r²SCAN predicts that SrCaO2 (P4/mmm) (pressurized to 8 GPa) has a volume change of -6.447 %.
r²SCAN predicts that Ga2Al3P5 (R3m) (pressurized to 4 GPa) has a volume change of -4.024 %.
r²SCAN predicts that K4H3F (I4/mmm) (at 6 GPa) has a volume change of -19.22 %.
r²SCAN predicts that GaAlAsSb (P3m1) (pressurized to 6 GPa) has a volume change of -7.625 %.
r²SCAN predicts that ScAlN2 (R-3m) (at 2.5 GPa) has a volume change of -1.027 %.
r2SCAN+D3(BJ) gives Ti4SnGeAs2Te4 (I-42m) (pressurized to 3 GPa) a volume change of -2.920 %.
r²SCAN gives Ge2Si3C2 (R3m) (pressurized to 4 GPa) a volume change of -3.169 %.
GGA-PBEsol predicts that AlB2P3 (P3m1) (pressurized to 5 GPa) has a volume change of -4.026 %.